{"formula": "TaVO5 (tantalum vanadium oxide)", "sg": "No. 6", "case": "constrained to the TaNbO5 lattice", "xc": "PBEsol+U", "average electron effective mass [m₀]": 0.70}
{"formula": "InGa2AlO6 (indium gallium aluminum oxide)", "sg": "No. 146", "case": "ε_biax = -4.5% in the (0001) plane", "xc": "GGA-PBEsol", "average electron effective mass [m₀]": 0.27}
{"formula": "PbCdSeTe", "sg": "No. 25", "xc": "PBE+D3(BJ)", "average electron effective mass [m₀]": 0.28}
{"formula": "NaBiTe2 (sodium bismuth telluride)", "sg": "No. 156", "xc": "PW91", "average electron effective mass [m₀]": 0.88}